Simulation summary

Q: What does DFT-HSE06 give for a Si atom (bonded to 1 H at 1.46 Å and 3 O at 1.62 to 1.64 Å; 3.1 Å into the amorphous SiO2 from the interface) in a stack of Si(001) with an overlayer of SiO₂ (remark: one small model of the interface)?
A: The ground-state Si partial charge from intrinsic atomic orbitals is 1.56 e.